DFT results

Formula	Space group	System	Functional	Surface energy [J/m²]
γ-Mg2GeO4	-	(210)-oriented surface	r²SCAN+rVV10	2.13
PrGa2Al2	I4/mmm	(103) surface	r²SCAN	0.78